First-principles data

MgScIrPt [F-43m] / PET-MAD-S 1.6 (machine-learned potential) / ΔH_f -1.0 eV/atom